Calculations on 4H-carborundum ((0001)-plane biaxial strain: -0.75%) with GFN1-xTB (tight binding) yield a calculated band-gap energy of 2.37 eV. Measurements on unstrained SiC (4H, P63mc) find a band gap of 3.26 eV (below 5 K).